r²SCAN, for the best-conducting or the mean polarisation run on AsHgSb (R3m, no. 160) finished: threshold energy for interband transitions to give ε″ = 1 (most conductive or averaged polarisation) = 0.86 eV, lowest plasmon energy for the most conductive or the average polarisation = 0.54 eV
r²SCAN+rVV10, for the best-conducting or the mean polarisation run on TlCa4O5 (I4/m) finished: threshold energy for interband transitions to give ε″ = 1 (most conductive or averaged polarisation) = 2.30 eV, lowest plasmon energy for the most conductive or the average polarisation = 1.63 eV
r²SCAN, for the best-conducting or the mean polarisation run on N₃Sc₂Ti (P3̄m1, no. 164) finished: threshold energy for interband transitions to give ε″ = 1 (most conductive or averaged polarisation) = 0.65 eV, lowest plasmon energy for the most conductive or the average polarisation = 1.71 eV
PBEsol, for the best-conducting or the mean polarisation run on Al₃La₄O₁₀ (I4/mmm, no. 139), wavelength: 555, thickness: 200 finished: threshold energy for interband transitions to give ε″ = 1 (most conductive or averaged polarisation) = 0.61 eV
r²SCAN+rVV10, for the best-conducting or the mean polarisation run on In₂Rb₃Sb₂ (Immm, no. 71) finished: threshold energy for interband transitions to give ε″ = 1 (most conductive or averaged polarisation) = 1.35 eV, lowest plasmon energy for the most conductive or the average polarisation = 0.53 eV
r²SCAN, for the best-conducting or the mean polarisation run on GeMoSi (I4mm, no. 107) finished: threshold energy for interband transitions to give ε″ = 1 (most conductive or averaged polarisation) = 0.72 eV
r²SCAN, for the best-conducting or the mean polarisation run on Ba₄Bi₃O₁₁ (Amm2, no. 38) finished: threshold energy for interband transitions to give ε″ = 1 (most conductive or averaged polarisation) = 1.43 eV, lowest plasmon energy for the most conductive or the average polarisation = 0.68 eV
r²SCAN, for the best-conducting or the mean polarisation run on MoNbS₄ (P6̄m2, no. 187) finished: threshold energy for interband transitions to give ε″ = 1 (most conductive or averaged polarisation) = 0.96 eV, lowest plasmon energy for the most conductive or the average polarisation = 0.68 eV